## tetragonal Ti2Co2SnTe [P-4m2, No. 115]
r2SCAN+rVV10 results
magnetic moment: 0.00 μB/atom

## triclinic Ba4LuYGa2O10 [P-1, No. 2]
r²SCAN results
bulk modulus: 84 GPa